Calculated properties

compound	system	functional	remark	peak electron-impact total ionization cross section (TICS) [Å²]
gaseous MgH(OMe)	name: hydrido(methoxo)magnesium	binary-encounter-Bethe (BEB) theory on G0W0 levels//ωB97X-D3(BJ)	this method missed its lab check	8.44